Simulation summary

Compound	System	Method	Remark	Result
m-HfO2 (-111) slab in vacuum (P21/c, 2 cation layers)	bare	r²SCAN on r²SCAN+rVV10 geometries	not checked against measurements	γ_surf (mean of both faces) 1.2 J/m²; energy measured from that of the bulk P21/c monoclinic structure 835.6 meV per cation; abs. face-to-face vacuum-level offset 0.00 eV
a free-standing (100) film of 5 cation layers cut from tetragonal (P42/nmc) ZrO2	indexed on a 3.6 × 3.6 × 5.2 Å cell, bare	one-shot HSE06 on r²SCAN+rVV10 orbitals and geometries	not checked against measurements	γ_surf (mean of both faces) 1.5 J/m²; energy measured from that of the bulk P21/c monoclinic structure 809.9 meV per cation; E(parent bulk) − E(monoclinic P21/c bulk) 96.6 meV per cation